When Ti₃NiC [Cmcm, no. 63] is calculated with DFT-r2SCAN, the cell volume per atom is 13.2 Å3/atom.
We ran r2SCAN+rVV10 on C₂₀H₂₆CoF₈N₄O₁₀ [P1̄, no. 2] and found that its formation energy is -0.66 eV atom⁻¹.
We ran DFT-r2SCAN on ScMg2Ga [P4/mmm] and found that its optical reflectivity R at 450 nm is 52 %, its optical reflectivity R at 550 nm is 54 %, its optical reflectivity R at 633 nm is 55 % and its optical reflectivity R at 650 nm is 55 %.
We ran DFT-r2SCAN on FrGdO₂ [P6₃/mmc, no. 194] and found that its mh (∥ ab) is 5.1 mₑ and its hole effective mass along the c axis is 1.3 mₑ.
We ran DFT-r2SCAN on LaSn [Cmcm, no. 63] and found that its electric field gradient Vzz at La is 3.05 ×10²¹ V/m², its EFG asymmetry (La) is 0.91, its magnitude of the La quadrupole coupling constant is 15.2 MHz, its highest zero-field quadrupole resonance frequency of the La nuclei is 2.97 MHz, its electric field gradient Vzz at Sn is -15.3 ×10²¹ V/m² and its EFG asymmetry (Sn) is 0.18.
When CaYCu₂ [P4/mmm, no. 123] is calculated with DFT-r2SCAN, the 400–700 nm absorption cross section per volume of a sphere in water in the small-particle limit is 32 μm²/μm³ and the 700–1350 nm absorption cross section per volume of a sphere in water in the small-particle limit is 6.9 μm²/μm³.
We ran DFT-r2SCAN on SrCeCu₂Si₂ [P3̄m1, no. 164] and found that its shortest Cu–Si bond length is 2.43 Å, its shortest Ce–Si bond length is 3.02 Å and its shortest Sr–Cu bond length is 3.29 Å.
When Cs2BaPu3O12 [P-1] is calculated with r2SCAN+U, the energy above the convex hull is 0.0 meV/atom and the density is 6.75 g/cm^3.